DFT results

Calculations on tetragonal FeZn [P4/mmm, #123] with r2SCAN yield a net moment of 1.26 μB/atom.

With r2SCAN, we obtain for TiMoGe [Pnma] a net moment of 0.00 μB/atom.

Calculations on Ag2Al2Te3S [C2] with HSE06+D3 yield a net moment of 0.00 μB/atom.

Calculations on chalcopyrite magnesium silicon arsenide [I-42d, #122] with r2SCAN yield a net moment of 0.00 μB/atom.

With r2SCAN, we obtain for monoclinic niobium diarsenide [C2/m, #12] a net moment of 0.00 μB/atom.

With r2SCAN+rVV10, we obtain for orthorhombic Sc2TeSe2 [Fddd, #70] a net moment of 0.00 μB/atom.

Calculations on KY2CuSe4 [Cmcm] with r2SCAN yield a net moment of 0.00 μB/atom.

Calculations on hexagonal YRh5 [P6/mmm, #191] with r2SCAN yield a net moment of 0.00 μB/atom.